Calculated properties

MS2 predicts that hexagonal Co3 Ge1 Si2 Ti3 (P-6) has a density of electronic states g(E) within roughly 0.2 eV on either side of the Fermi level of 0.610 states/eV per atom, a spin polarization P close to the Fermi level of 13.58 % and a maximum atom-resolved spin moment of 0.295 μB.